formula  space group  system  method  computed band gap [eV]
trigonal Ga$_6$TeSe$_2$S$_3$  No. 156  uniaxial strain ε = +0.5% along [1$\bar{1}$00]  BEEF-vdW  0.00